Simulation summary

one Al atom on free-standing graphene with a six-atom hole (one ring) whose 6 rim atoms each carry one F by rev-vdW-DF2 on r²SCAN+rVV10 geometries (remark: not checked against measurements; a trap on the path costs more to leave) => through-sheet diffusion barrier from where the atom lands 0.50 eV
N2H4 adsorbed on 4H-SiC(0001), with one H on each top Si atom, coverage 1.02 per nm², intact by HSE06-D3//r²SCAN+rVV10 (remark: not checked against measurements) => adsorption energy, defined as E(adsorbate/surface) − E(surface) − E(free adsorbate) -0.23 eV
Y_Hf–V_O defect pair at a 90° head-to-tail domain wall on the (011) plane of ferroelectric HfO2 (Pca21), a twin that exchanges b and c, by the operation (a,c,b), charge +1, defect at (0, 0, 0) and (0.25, -0.25, -0.25) of the non-polar parent's cell, 3-fold O site, one defect per 74 Å² of wall by r²SCAN on r²SCAN+rVV10 geometries (remark: not checked against measurements; the periodic cell distorts the wall's potential step; the wall slides freely from some places; uncorrected for its images' field, which can attract the wall) => energy of attraction between the defect and the domain wall (negative if they repel) 0.666 eV
isolated neutral Ne–Sr atom pair, lowest electronic state found, relative to the separate atoms by scalar-relativistic r²SCAN (remark: not checked against measurements) => V(r = 0.5 Å) 802.3 eV, V(r = 0.6 Å) 468.4 eV, V(r = 0.7 Å) 274.7 eV, V(r = 0.8 Å) 165.4 eV, V(r = 0.9 Å) 104.5 eV, V(r = 1 Å) 68.87 eV